formula, space group, case, theory, remark, Sharvin conductance per unit width [G₀/nm], Sharvin conductance per unit area [×10¹⁵ S/m²], ballistic conductance per area normalized to the bulk value, "conductivity ratio σ/σ_bulk assuming equal, constant relaxation times", ballistic conductance normalised by that of the bare film for the same transport direction
hexagonal Ru, No. 194, "isolated 0.64 nm thick (0001) slab, 3-atomic-layer slab, ordered O adsorption on the top side at a coverage of 7.9 × 10¹⁴ atoms/cm², conduction along [11-20] at 300 K", PBEsol on rescaled r²SCAN geometries, not checked against measurements, 10.2, 1.25, 0.849, 0.502, 0.753
cubic Ir, No. 225, "isolated 1.16 nm thick (100) slab, 6-atomic-layer slab, ordered Cl adsorption on the top side at a coverage of 6.7 × 10¹⁴ atoms/cm², conduction along [011] at 300 K", PBEsol on rescaled r²SCAN geometries, not checked against measurements, 17.3, 1.17, 0.571, 0.391, 0.672